crystal; space group; system; functional; result
wurtzite AlN; P63mc; +3% uniaxial strain along [1-100], other dimensions held; PET-MAD-S 1.6 (machine-learned potential); "ΔE vs. the undeformed cell 10.83 meV/atom; σ_uniaxial (tensile > 0) 10.84 GPa"
wurtzite CdS; P63mc; +1.5% biaxial strain in the (0001) plane, other dimensions held; Stillinger-Weber (force field); "ΔE vs. the undeformed cell 5.218 meV/atom; average in-plane stress (tensile positive) 2.183 GPa"